DFT results

CsPm$_{3}$F$_{10}$ (space group Fm$\bar{3}$m, #225) by r²SCAN => m$_{e}$* (DOS) 1.6 m_e, CB effective density of states at 300 K 4.9e+19 cm^-3, energy offset of the second conduction band from the first 0.78 eV, effective hole mass 37 m_e, density of states effective mass of holes 27 m_e, VB effective density of states at 300 K 3.5e+21 cm^-3
MnGeO$_{4}$ (space group I4$_{1}$md, #109) by r²SCAN+U => m$_{e}$* (DOS) 3.2 m_e, CB effective density of states at 300 K 1.5e+20 cm^-3, splitting between the lowest CB and the next like-spin CB 0.17 eV, effective hole mass 1.6 m_e, density of states effective mass of holes 1.5 m_e, VB effective density of states at 300 K 4.7e+19 cm^-3
La$_{2}$MgTiO$_{6}$ (space group C2/m, #12) by r²SCAN => m$_{e}$* (DOS) 3.3 m_e, CB effective density of states at 300 K 1.5e+20 cm^-3, energy offset of the second conduction band from the first 0.20 eV, effective hole mass 2.0 m_e, density of states effective mass of holes 2.8 m_e, VB effective density of states at 300 K 1.2e+20 cm^-3
TlSrGaF$_{6}$ (space group P312, #149) by r²SCAN => m$_{e}$* (DOS) 1.1 m_e, CB effective density of states at 300 K 3.1e+19 cm^-3, energy offset of the second conduction band from the first 1.19 eV, effective hole mass 1.6 m_e, density of states effective mass of holes 2.4 m_e, VB effective density of states at 300 K 9.4e+19 cm^-3
HgGa$_{2}$O$_{4}$ (space group Fd$\bar{3}$m, #227) by r²SCAN => m$_{e}$* (DOS) 0.16 m_e, CB effective density of states at 300 K 1.7e+18 cm^-3, energy offset of the second conduction band from the first 3.35 eV, effective hole mass 1.6 m_e, density of states effective mass of holes 12 m_e, VB effective density of states at 300 K 1.1e+21 cm^-3
C$_{7}$H$_{11}$NO$_{4}$S (space group P$\bar{1}$, #2) by r²SCAN+rVV10 => m$_{e}$* (DOS) 7.6 m_e, CB effective density of states at 300 K 5.3e+20 cm^-3, energy offset of the second conduction band from the first 0.01 eV, effective hole mass 5.6 m_e, density of states effective mass of holes 8.2 m_e, VB effective density of states at 300 K 5.9e+20 cm^-3
Pd(BF$_{4}$)$_{2}$ (space group C2/m, #12) by r²SCAN+rVV10 => m$_{e}$* (DOS) 37 m_e, CB effective density of states at 300 K 5.8e+21 cm^-3, splitting between the lowest CB and the next like-spin CB 0.15 eV, effective hole mass 15 m_e, density of states effective mass of holes 19 m_e, VB effective density of states at 300 K 2.1e+21 cm^-3
CaZrO3 (space group Pbam) by r²SCAN => m$_{e}$* (DOS) 0.90 m_e, CB effective density of states at 300 K 2.1e+19 cm^-3, energy offset of the second conduction band from the first 0.15 eV, effective hole mass 2.7 m_e, density of states effective mass of holes 3.8 m_e, VB effective density of states at 300 K 1.9e+20 cm^-3
TlPu(CO3)2 (space group C2/c) by r²SCAN => m$_{e}$* (DOS) 35 m_e, CB effective density of states at 300 K 5.1e+21 cm^-3, splitting between the lowest CB and the next like-spin CB 0.00 eV, density of states effective mass of holes 33 m_e, VB effective density of states at 300 K 4.8e+21 cm^-3, valence-band separation E$_{v1}$ − E$_{v2}$ within the VBM spin channel 0.00 eV
La$_{3}$CoGa$_{2}$O$_{9}$ (space group P$\bar{3}$m1, #164) by r²SCAN+U => m$_{e}$* (DOS) 2.1 m_e, CB effective density of states at 300 K 7.8e+19 cm^-3, energy offset of the second conduction band from the first 0.77 eV, effective hole mass 6.5 m_e, density of states effective mass of holes 19 m_e, VB effective density of states at 300 K 2.1e+21 cm^-3
Rb2Li14Sn3O14 (space group Immm) by r²SCAN => m$_{e}$* (DOS) 0.53 m_e, CB effective density of states at 300 K 9.6e+18 cm^-3, energy offset of the second conduction band from the first 1.69 eV, effective hole mass 5.9 m_e, density of states effective mass of holes 6.8 m_e, VB effective density of states at 300 K 4.5e+20 cm^-3
Ba$_{2}$AgF$_{6}$ (space group Cmce, #64) by r²SCAN => m$_{e}$* (DOS) 7.1 m_e, CB effective density of states at 300 K 4.8e+20 cm^-3, splitting between the lowest CB and the next like-spin CB 0.00 eV, spin splitting between the conduction band edges 3.63 eV, effective hole mass 3.9 m_e, density of states effective mass of holes 11 m_e